Calculated properties

According to DFT-PBE, Ge3Si5 in Cm (remark: doubtful: it includes the strain energy of another functional's geometry) has a heat of formation of 0.02 eV atom⁻¹.
At the SCAN level, a N substitutional on C (N$_{C}$) (site 3 of 4) in ordered Si$_{2.5}$Ge$_{0.5}$C$_2$ in Cm (1/12 substitution) shows a D(E) averaged from about 0.4 eV below to about 0.4 eV above E$_F$ of 0.128 states/eV per atom.
According to DFT-PBEsol, Ag$_2$InGaSe$_4$(100) in I$\bar{4}$ (12.0 Å slab) has a CBM depth below vacuum of 5.23 eV.
According to PBE+D3, InGa$_2$AlSbAs$_3$ in Cm (remark: doubtful: it includes the strain energy of another functional's geometry) has a heat of formation of -0.29 eV atom⁻¹.
According to revPBE+D3(BJ), Cd$_2$AsCl(11$\bar{2}$0) in P3m1 (8.9 Å slab) has an E$_{vac}$ − E$_{VBM}$ of 5.02 eV.
According to r²SCAN+D3(BJ)-ATM, a neutral O monovacancy (V$_{O}$) (site 1 of 3) in ordered Sn$_{0.75}$Ge$_{0.25}$O$_2$ in C2/m (36-atom host supercell, chemical potentials taken from the elemental phases) has a formation energy E$_f$ of 4.68 eV.
According to DFT-r2SCAN, a (001) film of WSi$_2$ (thickness ≈ 12 Å) has a D(E) averaged from about 0.2 eV below to about 0.2 eV above E$_F$ of 0.348 states/eV per atom.
At the DFT-r2SCAN level, CuPt-ordered GaP$_{0.5}$As$_{0.5}$ shows a calculated lowest direct bandgap of 1.450 eV. As measured, GaP0.5As0.5 (alloy, F-43m) has a smallest direct gap of 2.04 eV (polycrystal, 1e+17 carriers per cm³, 300 K, electroreflectance).
According to HSE06@PBE, spinel Zn2SnO4 in Fd-3m has a calculated band gap of 2.28 eV.
At the HSE06@PBE level, the (11-20) surface of PbSnSSe in R3m (10.7 Å film) shows a calculated lowest direct bandgap of 1.138 eV.
At the DFT-PBE level, As$_2$Sb$_2$S$_3$Te$_3$ in C2/m shows a cell length a of 20.36 angstrom, a b of 4.027 angstrom, a lattice constant c of 7.044 angstrom, a ρ of 5.058 g/cm³, a mean NN distance of 2.657 angstrom and a lattice parameter β (conventional cell) of 97.30 deg.
At the DFT-PBEsol level, the (100) surface of Ag2CuAl in I-4m2 (5.7 Å film) shows a D(E) averaged from about 0.2 eV below to about 0.2 eV above E$_F$ of 0.345 states/eV per atom.
At the DFT-PBE level, a sheet of MnPSeS2 (remark: not the ground state; doubtful) shows a workfunction of 4.90 eV.
According to DFT-r2SCAN, ordered In$_{0.6}$Ga$_{0.4}$As(100) in Imm2 (8.4 Å slab) has an E$_{vac}$ − E$_{VBM}$ of 5.19 eV.
According to DFT-PBEsol, HfB$_2$ in P$\bar{3}$m1 has a D(E) averaged from about 0.4 eV below to about 0.4 eV above E$_F$ of 0.083 states/eV per atom.
At the PBE+D3(BJ) level, a N substitutional on S (N$_{S}$) (next to 3 Hf) in HfSnS$_4$ in P$\bar{3}$m1 (1/16 substitution) (remark: doubtful) shows a net spin magnetic moment per cell of 0.422 μB and a largest single-site spin moment (m$_{max}$) of 0.098 μB.
According to DFT-PBE, W substituting for Zr in Hf3Zr2N5 in C2/m (1 in 6) has a D(E) averaged from about 0.4 eV below to about 0.4 eV above E$_F$ of 0.305 states/eV per atom.
At the DFT-PBE level, CoCuSi2 in Pmn21 shows a volume per atom of 12.6 Å³/atom.
According to MACE-MPA-0 (machine-learned potential), an Al substitutional on Hg (Al$_{Hg}$) (site 1 of 3) in Cd$_3$Hg$_3$Se$_2$Te$_4$ in P1 (1/6 substitution) has a ΔE$_{sub}$ of -0.29 eV.
At the DFT-PBEsol level, PdNi(10$\bar{1}$0) in P$\bar{3}$m1 (6.9 Å slab) shows a D(E) averaged from about 0.2 eV below to about 0.2 eV above E$_F$ of 1.719 states/eV per atom, a spin polarization around the Fermi energy of -69.11 % and a largest single-site spin moment (m$_{max}$) of 0.815 μB.
According to PBE0@PBE, B1 PbSe(001) (12.4 Å slab) has an E$_{vac}$ − E$_{VBM}$ of 5.15 eV.
At the DFT-PBEsol level, a (100) film of MnP (about 10 Å thick, with Te for the outermost P) shows a D(E) averaged from about 0.2 eV below to about 0.2 eV above E$_F$ of 0.756 states/eV per atom, a spin polarization around the Fermi energy of -31.42 % and a largest single-site spin moment (m$_{max}$) of 2.582 μB.
At the DFT-PBE level, a sheet of WSe$_2$ shows an E$_{vac}$ − E$_{VBM}$ of 5.09 eV.
According to optB88-vdW, a sheet of BeCl$_2$ in P$\bar{3}$m1 (number of layers: 2) has an E$_{vac}$ − E$_{VBM}$ of 7.86 eV.